Calculated properties

r2SCAN predicts that orthorhombic LaPtGe₂ [Immm] has a net moment of 0.00 μB/atom.

r2SCAN+rVV10 predicts that the cubic KMnF₃ (100)/tetragonal Sr₂ZnN₂ (001) interface has a work of separation of 1.41 J/m², a shortest distance across of 2.07 Å and an interface dipole of 2.20 eV.